First-principles data

r²SCAN predicts that Be3InPBi2 (space group P-6m2) has a volume of 21.9 Å^3/atom.

PBEsol gives ordered Ga0.2Al0.8P (space group Imm2, No. 44) (at 0.5 GPa) a lattice parameter along the a axis of 3.860 angstrom, a cell length b of 19.29 angstrom, a unit cell dimension c of 5.451 angstrom, a D_calc of 2.722 g/cm^3, an average distance from each atom to its closest neighbor of 2.360 angstrom and a minimum first-shell coordination distance d_min of Ga of 2.356 angstrom.

rev-vdW-DF2 gives VSnSe2S2 (space group P3m1, No. 156) a magnetic moment per atom of 0.17 μB/atom.

PET-OMAD-S (machine-learned potential) gives ordered TlGeCl1.5Br1.5 (space group P-4m2, No. 115) a lowest optical phonon frequency at Γ (imaginary shown as negative) of -103.5 cm^-1.